{"formula": "Ti2WO6", "sg": "P-31m", "xc": "r²SCAN", "site-projected magnetic moment of Ti [μB]": 0.37, "site-projected magnetic moment of W [μB]": 0.54}
{"formula": "Bi₂Mg₄O₉", "sg": "P3̄c1, No. 165", "case": "(101̄0) slab, outermost layer O, subsurface Mg₂O, O, O and Bi₂O, from the bulk band edges", "xc": "r²SCAN", "ionization potential [eV]": 6.89}
{"formula": "CoV₂S₄", "sg": "C2/m, No. 12", "case": "(100) slab, outermost layer a half-occupied layer of Co, subsurface S", "xc": "r²SCAN", "outward displacement of the outermost Co atoms relative to the slab centre [Å]": -0.49}
{"formula": "SrLaPt₂", "sg": "Amm2, No. 38", "case": "(100) slab, outermost layer a half-occupied layer of SrPt, subsurface LaPt", "xc": "r²SCAN", "directionally averaged tensile surface stress [N/m]": 0.9}